Q: What does r2SCAN+rVV10 with HSE06 band edges give for Re_W in 2H-Se2W?
A: The zero phonon line (hole capture at charge 0) is 1.07 eV, the relaxation energy (hole capture at charge 0) is 0.23 eV, the mean phonon energy (hole capture at charge 0) is 16 meV, the lower bound on the Huang Rhys factor (hole capture at charge 0) is 14.1, the classical barrier to nonradiative capture (hole capture at charge 0) is 0.77 eV and the emission peak if radiative (hole capture at charge 0) is 0.84 eV.

Q: What does r2SCAN+rVV10 with HSE06 band edges give for Se on Si's site in SiSe2 (space group P21/c) (site 4e at 0.34 0.15 0.72, in the growth that favours it most)?
A: The formation energy with Fermi level in mid gap is 1.21 eV.

Task: estimate the r2SCAN result for the (110) surface of FeSi-type OsSi (space group P213) (ending in Si over OsSi, from the bulk band edges).
Answer: ionization energy 5.4 eV

Task: estimate the r2SCAN result for a dilute Mg solute in NiSi2 (space group Fm-3m) (remark: it replaces Si).
Answer: heat of solution at saturation -0.30 eV and change of volume 2.4 Å³ per solute atom

Q: What does r2SCAN give for an isolated Ta impurity in Al2CNb3 (space group P4_132) (remark: it replaces Nb)?
A: The heat of solution at saturation is 0.11 eV and the change of volume is -0.5 Å³ per solute atom.

Task: estimate the r2SCAN+rVV10 with HSE06 band edges result for C_As in AgAsIn2S2 (space group I-4m2) (in the growth that favours it most).
Answer: formation energy with Fermi level in mid gap 2.93 eV

Q: What does r2SCAN with HSE06 band edges give for v_Al in krieselite (Al2F2GeO4)?
A: The unpaired electrons (charge -2) is 1 and the unpaired electrons (charge -3) is 0.00.

Task: estimate the HSE06 result for the (010) surface of Cu2CdGeSe3S (space group Cm) (ending in CuSe over CuSe, from the bulk band edges).
Answer: ionization energy 6.2 eV

Task: estimate the r2SCAN with HSE06 band edges result for Mo_Ga in α-GaN (remark: further charges may be stable).
Answer: unpaired electrons (charge +3) 0.00, unpaired electrons (charge +2) 1 and unpaired electrons (charge +1) 2

Q: What does HSE06 give for a Te_Si-Au_Si pair in Si-I?
A: The binding energy (positive if they attract) (Au_Si(-1) + Te_Si(+2) → Au_Si–Te_Si(+1)) is 1.56 eV, the binding energy (positive if they attract) (Au_Si(-1) + Te_Si(+1) → Au_Si–Te_Si(0)) is 1.81 eV and the binding energy (positive if they attract) (Au_Si(-1) + Te_Si(0) → Au_Si–Te_Si(-1)) is 1.92 eV.

Q: What does HSE06 give for HScSe2 (space group Pmn2_1)?
A: The theoretical layer band gap is 1.75 eV.

Task: estimate the r2SCAN result for Mg and Sc on each other's sites in Sc4MgGa5 (space group P4/mmm) (charge: 0).
Answer: energy to exchange two nearby atoms -0.74 eV